Simulation summary

| Formula | Space group | System | Method | Remark | Result |
|---|---|---|---|---|---|
| monolayer of AlGaSe3 adopting the α-In2Se3 structure, layer sequence Se–Ga–Se–Al–Se from top to bottom | - | geometry optimized from a polar guess, CN 4 metal at the bottom and CN 6 metal at the top | r²SCAN+rVV10 | not checked against measurements; another form is lower than the polar one | thickness between its outer atomic planes 6.26 Å; height of the middle anion above the metals' mean 0.336 Å; out-of-plane 2D polarization (positive upward) -12.59 pC/m; electrostatic potential step (vacuum above minus below) -1.422 V |
| bare W(110) | - | band of the W-C stretch of CH bonded to two C and W (mixed with the symmetric W-C stretch of CH bonded to two C and two W; C-C stretch of CH bonded to two C and W; the lower in wavenumber of 2 such; one mode per cell) at the reacting site after the step RuCp2 → Ru(C5H5)* + C5H5*, 1.1 nm² cell | rev-vdW-DF2 | not checked against measurements; the product may have lower forms | infrared intensity (per cell, field normal to the surface) 0.0 km/mol |
| oxidative attack of HO2⁻ on the Si–Si bond of the SiH(SiH3)2–SiH3 cluster model of Si in water | - | 1 M etchant, +2 explicit H2O, multi-step oxidation | LC-ωPBE-D3(BJ)/SMD//B3LYP-D4 | this method missed its lab check; the change with temperature is unreliable | log10 of the Eyring rate per bond in s⁻¹ (80 °C, 1 mol/L of etchant) -1.1 |
| non-crystalline In-Ga oxide of metal composition In:Ga = 2:1 | - | O atom (bonded to 2 In and 1 Ga; 2.76 Å from the defect) at an O vacancy holding one H (charge -1; as H on metal; the missing O was bonded to 1 In and 2 Ga; nearest metals In at 1.5 Å, Ga at 2.1 Å, Ga at 2.1 Å, In at 3.2 Å and Ga at 3.4 Å) | LAK on r²SCAN geometries | such values missed their lab check; a learned potential made the glass; the structure isn't a minimum in HSE06; it may ionize in a larger cell; metals trap two of the electrons, and in HSE06 such forms are almost never as stable as charge +1 | quadrupole coupling C_Q of ¹⁷O 4.89 MHz |
| non-crystalline Ga-Zn oxide of metal composition Ga:Zn = 2:1 | - | O atom (bonded to 2 Ga and 1 Zn; 2.34 Å from the defect) at an O vacancy (charge +2; the missing O was bonded to 3 Ga; nearest metals Ga at 2.1 Å, Ga at 2.1 Å, Ga at 2.6 Å, Ga at 2.8 Å and Zn at 2.9 Å) | HSE06 on r²SCAN geometries | such values missed their lab check; a learned potential made the glass | quadrupole coupling C_Q of ¹⁷O 5.82 MHz |
| α-cristobalite SiO2(101) with 4.9 single silanols per nm² | - | band of the antisymmetric Si-O stretch of O bonded to two Si (one mode per cell) at the reacting site before the step O-SiMe3* + MoO2Cl2 → O-MoO2Cl* + SiMe3Cl (earlier: SiMe3(NMe2) binds at O-H and loses NMe2 as HNMe2), 1.6 nm² cell | DFT-PBEsol | not checked against measurements; rough, from few k-points | infrared intensity (per cell, summed over both in-plane directions) 12 km/mol |
| non-crystalline In-Ga oxide of metal composition In:Ga = 1:5 | - | 12 non-hydroxyl O atoms (those within 4 Å of the defect) at interstitial H (charge -1; as a hydroxyl; nearest metals Ga at 2.6 Å, In at 2.7 Å, Ga at 2.8 Å, Ga at 3.1 Å and Ga at 3.2 Å) | DFT-r2SCAN | not checked against measurements; a learned potential made the glass; metals trap two of the electrons, and in HSE06 such forms are almost never as stable as charge +1; includes a lasting rearrangement of the glass; without the cell's charged background, about 0.2 eV higher per unit of positive charge | mean initial-state O 1s binding-energy shift (relative to the same atoms without the defect) -0.04 eV |
| Co2PdSe12Ta4 | C2/m, #12 | r2SCAN-relaxed structure, b < a < c | r²SCAN + SOC | without dispersion, so weakly bound layers or chains may lie too far apart; its Fermi surface is small, so slight doping could change this greatly | mean Fermi velocity 4.63 ×10⁵ m/s |
| F/Rh(110) penetration TS | - | 1.6 F atoms per nm², between the lowest-energy site up to 2.15 Å below the surface and the lowest-energy site 2.15–4.3 Å below it | rev-vdW-DF2 | - | largest displacement of a host atom 0.87 Å; strain energy of the host lattice 3.12 eV |
| H loss from adsorbed Si3H8 to give SiH3SiHSiH3* and H* on the Ni/Si termination of NiSi(111) after preadsorption of 8.6 CO/nm² | - | slab area 1.16 × 10⁻¹⁴ cm² per cell | r²SCAN+rVV10//rev-vdW-DF2 | the same calculation in rev-vdW-DF2 missed its lab check on clean surfaces' barriers; the surface itself rearranges; the layer rearranges into a higher form than its reference, and a lower one may exist; the barrier may be too high, as the path starts above the reactants' lowest state | reverse activation barrier from the separately adsorbed products 1.28 eV |
| CN adsorbates on η2-CuAl(001) with Al/Cu termination, b < c < a axis convention | - | slab area 1.23 × 10⁻¹⁴ cm² per cell | rev-vdW-DF2 | the surface itself rearranges; may be far too high, as forms that rebuild the surface were set aside | work function (9.7 per nm²) 6.78 eV; mean Bader charge per adsorbate (9.7 per nm²) -0.87 e |
| Si3H8* dissociation into SiH3SiHSiH3* and H* on Si-terminated Mo3Si(110) with 14.8 preadsorbed F atoms per nm² | - | slab area 1.35 × 10⁻¹⁴ cm² per cell | rev-vdW-DF2 | this method missed its lab check on clean surfaces' barriers; the surface itself rearranges; the layer rearranges into a lower form than its reference; it may split as it lands; counts from the reactant's rearranged layer; may include a further rebuilding of the surface | activation barrier from the adsorbed reactant 1.04 eV |
| one V atom on free-standing monolayer 1H-MoS2 with Nb in place of one Mo | - | - | rev-vdW-DF2 on r²SCAN+rVV10 geometries | not checked against measurements; assumes that the spin changes freely | barrier to pass through the sheet from where it lands 3.08 eV |
| gaseous GeHF2 | - | name: difluorogermyl radical | G0W0@ωB97X-D3(BJ)//ωB97X-D3(BJ) | not checked against measurements | binding energy of occupied level 13 (counted from the highest, with levels of like energy grouped) 36.8 eV |
| clean Ir(111) | - | C atom (in CO; bonded to O, and to 3 Ir of the surface) of the adsorbed product of the step CCTBA → CO* + C11H10Co2O5* (CCTBA dissociates at its Co-C bond), 0.98 nm⁻² coverage | r²SCAN ΔSCF on r²SCAN+rVV10 geometries | its lab check passed, but had no case like this; the product may have lower forms | core-level C 1s binding energy (from the Fermi level, calibrated to one measured line) 285.45 eV |
| Ti-site Be in amorphous TiB2 | - | average over sites | PBEsol on r²SCAN geometries | not checked against measurements; a learned potential made the glass; some hops end in hardly any well; sites were chosen for an easy hop of the host's atom | barrier to hop into a neighbouring Ti vacancy 0.40 eV |
| oxygen vacancy with added fluorine near the interface between Si4O5N2 and (001) silicon | - | 1.5 Å from interface 1 on the amorphous Si4O5N2 side | DFT-r2SCAN | one site in one model; not checked against measurements | binding energy (positive if bound) relative to a free F atom (Fermi level at the VBM of Si) 4.81 eV; binding energy (positive if bound) relative to a free F atom (Fermi level at mid-gap of Si) 4.43 eV |
| GaAs (gallium(III) arsenide) | - | vacancy on the Ga sublattice neighboring substitutional Sn on the Ga site, charge 0, spin 1, about Cs symmetry, nucleus: As with 3 Ga at 2.44 to 2.46 Å, 3.71 Å from the atom with the most spin, mean of 2 alike | PBEsol on HSE06 geometries | probably depends on the cell's size; the isotropic part lacks core polarization; in a test radical the isotropic part was over 25% off the all-electron value | isotropic ⁷⁵As hyperfine coupling a 137 MHz; axial ⁷⁵As hyperfine coupling b (A∥ = a + 2b) 34.7 MHz |
| magnesium aluminum oxide spinel | - | substitutional Ir on the Mg site | DD-RSH-CAM | - | zero phonon line (electron capture at charge +1) 5.27 eV; relaxation energy (electron capture at charge +1) 1.51 eV; mean phonon energy (electron capture at charge +1) 83 meV; lower bound on the Huang Rhys factor (electron capture at charge +1) 18.2; classical barrier to nonradiative capture (electron capture at charge +1) 2.34 eV; emission peak if radiative (electron capture at charge +1) 3.76 eV |
| bare TiN(100) | - | band of the Ti-O stretch of O bonded to Mo and Ti (the lower in wavenumber of 2 such; one mode per cell) at the reacting site after the step MoO2Cl2 → MoO2Cl* + Cl*, 1.2 nm² cell | DFT-PBEsol | the product may have lower forms | mean length of the stretching bonds 2.015 Å |
| clean Co(0001) | - | Pt atom (bonded to 7 C) of intact adsorbed Pt(MeCp)Me3, 1.19 nm⁻² coverage | r²SCAN on r²SCAN+rVV10 geometries | at best metastable, as a reacted form is lower; a charge-transfer final state, so the main line may lie higher | Bader charge of Pt (with the core hole, counting its charge) 0.45 e; adsorbate's gain of Bader electrons with the core hole (which overstates the charge transfer) 0.83 |
| N3Nb4 | I4/mmm, #139 | vacancy-mediated migration of In, Nb sublattice, paired with V_Nb, rich limits at the elemental references or the onset of spontaneous vacancy formation, other compounds not considered | DFT-r2SCAN | this method missed its lab check; diffusion in real samples may be far faster | activation energy of diffusion with equilibrium vacancies (Nb-rich) 4.92 eV; activation energy of diffusion with equilibrium vacancies (N-rich) 3.29 eV |
| inward diffusion of S at the Ti(0001) surface | - | 1.9 S atoms/nm², from its most stable site on the surface to that up to 2.15 Å deep | RPBE + harmonic transition-state theory on rescaled rev-vdW-DF2 geometries and vibrations | not checked against measurements; magnetic, but relaxed without spin; a whole plane shifted sideways, so it may depend on the slab's size; rough, as the saddle is mainly a motion of other atoms | log10 of the rate constant in s⁻¹ (200 °C) -6.8; log10 of the rate constant in s⁻¹ (300 °C) -3.4; log10 of the rate constant in s⁻¹ (400 °C) -1.1 |
| alpha-Ga2O3 | R-3c | interstitial Zn, charge +2, no free-carrier scattering, 1e20 defects/cm³, averaged over directions | HSE06 (partly with r²SCAN force constants) + T-matrix and Boltzmann transport | the same calculation in r2SCAN missed its lab check on dopants that give free carriers; the defect's scattering is probably a little low | lattice thermal conductivity at 200 K 17.9 W/(m K); lattice thermal conductivity at 400 K 9.05 W/(m K); lattice thermal conductivity at 600 K 6.26 W/(m K) |
| (2×1)-reconstructed silicon (100) surface with one bromine atom bonded to each dimer atom | - | one impact of a neutral 5 eV Cl atom, 0° incidence, line of flight 0.93 Å from Br located 2.1 Å above the top and 0.70 Å from Si located at the top, surface temperature 0 K, at the frame of greatest force on the projectile | r²SCAN molecular dynamics | one trajectory, not a mean | force on the projectile 11.7 eV/Å; distance from the projectile to the nearest Br atom 1.87 Å; depth of the projectile (below the host's highest atom, negative above it) -3.58 Å; kinetic energy of the projectile 1.66 eV |
| the reaction Hf(cyclo[CCHCHCHCH])(N(CH3)2)3* → Hf(N(CH3)2)3* + cyclo[CCHCHCHCH]* on Hf/N-terminated HfN(100) | - | - | harmonic transition-state theory on rev-vdW-DF2 | this method missed its lab check on barriers; no saddle was found on the path | log10 of the backward rate constant in s⁻¹ (300 °C, per site at unit coverages) 13.1 |
| 2-atom Bi nanocluster on adsorbate-free beta-Si3N4(0001) | - | lowest-energy 3D or upright configuration | r²SCAN+rVV10 | the surface is metastable, as it has a lower form | shortest Bi-Bi distance within the cluster 2.63 Å; shortest distance to a surface N atom 2.51 Å; net Bader charge on the cluster 0.26 e; net Hirshfeld spin moment on the cluster 0.0 μB; adhesion energy against the free cluster frozen in this shape (positive if bound) 1.30 eV |
| ferroelectric orthorhombic hafnium dioxide | - | substitutional Si on the Hf site neighboring substitutional Si on the Hf site, charge -2, C1 symmetry, local vibrational mode: the 6th highest of 7 | DFT-r2SCAN | may lie within the host's longitudinal optical band | share of the mode's kinetic energy (on an O 1.67 Å from the defect's Si) 0.04 |
| InGaZnO4 (amorphous) | - | reaction Zn-O + HCl → Zn-Cl + H-O of one molecule with one Zn-O bond, one scissile bond of 1.92 Å picked for a low-energy TS, attacked Zn centre bearing 4 O, departing O bearing 2 Ga and 1 Zn at 122° and 123° to the scissile bond | PBE0-D3(BJ) on r²SCAN+rVV10 geometries | a learned potential made the glass | calculated gap of the cell at Γ (before the molecule comes) 3.34 eV |
| 4H-SiC (P63mc) with Se on 1.56% of the C sites (7.6×10²⁰ cm⁻³) | - | periodic array of neutral dopants, site beside 4 Si (hexagonal), at the undoped r2SCAN lattice, site symmetry m, no spin-orbit coupling | TASK on r²SCAN geometries | not checked against measurements | calculated band gap of the undoped host 2.955 eV |
| substitutional Ir on one Al site 2.3 Å below the Al-terminated θ-CuAl2(001) surface | - | - | RPBE on rescaled rev-vdW-DF2 geometries | the same calculation in rev-vdW-DF2 missed its lab check on pure metals | substitution energy (Ir taken from solid Ir, Al returned to solid Al) -0.65 eV; segregation energy (from the like site 4.7 Å deep, negative if this site is favored) -0.05 eV |
| rearranged form of fluorinated α-Al2O3(1-102), with terminal F and bridging F, after replacing 3.3 O per nm² by 2 F each | - | reaction O(surface) + 2 HF(g) → 2 F(surface) + H2O(g), periodic surface cell, 1.22 nm² in area | RPA@PBEsol//r²SCAN+rVV10 | not checked against measurements; a rebuilt layer, which a real surface needn't reach | mean reaction energy (from zero up to this coverage) -1.56 eV |